Computed values

Q: What does WC give for NaBiSeTe (R3m)?
A: The calculated electronic band gap is 1.14 eV.

Q: What does DFT-PBE give for Ta3N5 (Cmcm) (ε_biax = -3.6% in the (001) plane, all other strains zero)?
A: The calculated electronic band gap is 1.08 eV.

Task: estimate the DFT-PBEsol result for Sr2BiTaO6 (P21/c) (on the lattice of Ca2BiTaO6).
Answer: calculated electronic band gap 0.00 eV

Q: What does DFT-PBEsol give for TiCoPtAl (Pmmm) (ε_biax = -2.4% in the (001) plane, all other strains zero)?
A: The calculated electronic band gap is 0.00 eV.